[r²SCAN+rVV10] non-crystalline silicon oxycarbide containing 9 atom % C but no H (simulation cell Si₄₂C₁₀O₆₄), reaction Si-O + NH3 → Si-NH2 + H-O of one molecule with one Si-O bond, scission of a representative 1.66 Å bond, with 3 O and 1 C around the attacked silicon and 2 Si subtending 129° at the leaving oxygen (remark: barely checked against measurements; the glass is a bond-switching model; probably about 0.2 eV too low, to judge by coupled cluster on molecules): transition-state energy (relative to the free gas and the empty glass) = 1.37 eV